Calculated properties

DFT (r2SCAN) predicts that CaTiF6 [#225] has a non-SOC r2SCAN band gap of 5.39 eV.

DFT (r2SCAN) gives Nb4Co2C [#227] a N(EF) of 0.72 per eV per atom.